Simulation summary

Within SevenNet-0 (machine-learned potential), Sc3Ti3Ru2Al4 (space group I4/mmm) is found to have a ΔEf of -0.55 eV atom⁻¹.
B3AlPSb3 (space group R3m) was studied in DFT (PBEsol), where its ΔEf equals 0.36 eV atom⁻¹.
Within SOGGA, Ca6Mg2O (space group Fm-3m) is found to have a ΔEf of -0.64 eV atom⁻¹.
Within optPBE-vdW, Ag3Pt4Zn (space group I4/mmm) is found to have a ΔEf of -0.10 eV atom⁻¹.
Within PET-OMAD-S (machine-learned potential), Cu2HgSnSe2Te2 (space group Fmm2) is found to have a ΔEf of -0.17 eV atom⁻¹.
Within AM05, La2Al3C (space group Imm2) (remark: doubtful: it includes the strain energy of another functional's geometry) is found to have a ΔEf of -0.14 eV atom⁻¹.
Within OFR2, double perovskite Sr2AlTaO6 (space group Fm-3m) is found to have a ΔEf of -3.19 eV atom⁻¹.
Within MS-PBEl, V4WRu (space group Cmmm) (remark: doubtful: it includes the strain energy of another functional's geometry) is found to have a ΔEf of -0.27 eV atom⁻¹.
Within HSE06 hybrid DFT, NiCu3Ga2 (space group P-3m1) is found to have a ΔEf of 0.08 eV atom⁻¹.
BeZnIBr3 (space group P1) was studied in PBEsol+D3(BJ) (remark: doubtful: it includes the strain energy of another functional's geometry), where its ΔEf equals -1.05 eV atom⁻¹.
Sr6Bi3IBr2 (space group C2/m) was studied in HSE06 hybrid DFT, where its ΔEf equals -1.49 eV atom⁻¹.
Within HSE06 hybrid DFT, HfAuNiZn (space group F-43m) is found to have a ΔEf of -0.36 eV atom⁻¹.
Within MS-B86bl, Mn2PdGe (space group P4/mmm) is found to have a ΔEf of -0.28 eV atom⁻¹.
W2TaMo3 (space group Cmm2) was studied in HSE06 hybrid DFT (remark: doubtful: it includes the strain energy of another functional's geometry), where its ΔEf equals -0.04 eV atom⁻¹.
Al3B2Sb5 (space group R3m) was studied in vdW-DF2 (remark: doubtful: it includes the strain energy of another functional's geometry), where its ΔEf equals 0.16 eV atom⁻¹.
gamma-magnesium hydride (input cell of Pbcn symmetry) was studied in HSE06 hybrid DFT (remark: doubtful: it includes the strain energy of another functional's geometry), where its ΔEf equals -0.22 eV atom⁻¹. When MgH2 (P42/mnm) is measured, the formation enthalpy is -74.6 kJ/mol.